Simulation summary

MgAu8Al2 (C2/m), (001) surface, 12.4 Å film
functional: EAM (force field)
surface energy: 1.2 J/m2